Relaxed structures from a DFT study of the gas-phase ligand exchange AlH(CH3)Cl + BH3 → AlH2Cl + BH2CH3

They can include metastable forms and fragments. Learned potentials proposed many of the starting structures.

The reactants' complex (1 Al, 1 B, 1 C, 1 Cl and 7 H atoms, singlet), relaxed in ωB97X-D3(BJ):
11
pbc="F F F"
Al 0.31 -0.302 0.559
C -1.397 -1.127 0.229
H -1.28 -2.209 0.048
H -1.902 -0.685 -0.644
H -2.061 -1.018 1.103
Cl 1.581 -0.876 2.119
H 1.303 0.059 -0.84
B 0.955 1.288 -0.728
H 1.97 1.92 -0.687
H 0.39 1.443 0.412
H 0.131 1.507 -1.572
